Calculated properties

formula; symmetry; system; method; remark; cleavage energy Ecl [J m⁻²]
MoWS4; C2/m; sheet, 1 layer; PBE+D3(BJ); -; 0.5
HfSnSe4; P2/m; sheet, number of layers: 2; PBE+D3(BJ); -; 0.4
LaGaTe3; P3m1; sheet, 1 layer thick; RPBE+D3; -; 0.3
ZrAsBr; P3m1; sheet, number of layers: 2; PBE+D3(BJ); -; 0.4
BiSbSe3; R3m; sheet, number of layers: 2; PBE+D3(BJ); -; 0.4
W2MoS4Se2; Cm; sheet, 1 layer thick; PBE+D3(BJ); -; 0.6
InGaSe2; Cm; sheet, 1 layer thick; rVV10; -; 0.4
BiSc3SeTe5; Cm; sheet, number of layers: 2; r2SCAN+D3(BJ)+SOC; doubtful: it includes the strain energy of another functional's geometry; 0.4
bismuth(III) telluride; R-3m; sheet, number of layers: 3; LDA; -; 0.3
ScSbSe2Te; R3m; sheet, number of layers: 2; MACE-MPA-0+D3(BJ) (machine-learned potential); -; 0.6
platinum(IV) oxide; P63mc; sheet, number of layers: 3; PBE+D3(BJ); -; 0.5
1T-tantalum(IV) sulfide; P-3m1; sheet, number of layers: 2; PBE+D3(BJ); -; 0.6